Calculations on LiCuAl2S4 [I-4] with r2SCAN yield an optical dielectric constant calculated with r2SCAN of 4.97.
Calculations on Rb2KGaO(O2)2 [P-1] with r2SCAN yield a bulk modulus of 35 GPa.
With DD-r2SCANH with spin-orbit coupling, we obtain for OsIrSiP7 [P21] an Eg^dir − Eg (DD-r2SCANH) of 0.06 eV.
Calculations on Ti2FeCo3Ga2 [Pn-3m] with r2SCAN yield an atomic volume of 12.3 Å3/atom.
With HSE06, we obtain for scheelite-type strontium molybdate [I41/a] a computed band gap of 5.23 eV.
With HSE06, we obtain for LiAgF6 [R-3] a computed direct gap Eg^dir of 3.36 eV and a computed electronic band gap Eg with SOC included of 3.36 eV.
Calculations on a neutral tungsten vacancy in orthorhombic tungsten hexafluoride (in the tungsten-rich limit) with r2SCAN+rVV10 yield a formation energy E_f of 20.35 eV.
Calculations on Sm2Mg2NiCuBi4 [R3m] with HSE06+D3 yield a mass density of 9.01 g/cm3 and a formation energy ΔEcp relative to the most competing phases of 26 meV atom⁻¹.
With HSE06, we obtain for tin nitride [I-43d] a computed direct gap Eg^dir of 1.30 eV, a mass density of 6.59 g/cm3 and a formation energy ΔEcp relative to the most competing phases of 365 meV atom⁻¹. In experiments on Sn3N4 (γ, spinel, Fd-3m), the band gap is 1.55 eV and the density is 7.42 g/cm³.
Calculations on ferripyrophyllite (FeSi2O5(OH)) [P-1] with r2SCAN+U+rVV10 yield a bulk modulus of 56 GPa.
Calculations on a (110)-oriented CaNi8Zn11Ge4 surface [Imm2] with RPBE (remark: relaxed again to a volume 9% larger than its try's) yield an oxygen adsorption energy calculated with the RPBE functional of -0.71 eV, a RPBE Ead(CO) of -1.18 eV and a RPBE adsorption energy of O relative to that of CO of 0.47 eV.
With HSE06, we obtain for Al3AsS3 [Pmn21] a Nv*K* for holes (HSE06) of 4.3, a mh* in the lightest direction (HSE06) of 0.16 m_0, a HSE06 minimum direct VB1–VB2 splitting near the VBM of 0.33 eV, an assured valence-band Fermi surface complexity factor Nv*K* from HSE06 of 4.3 and an assured valence-band density of states effective mass at the HSE06 level of 1.12 m_0.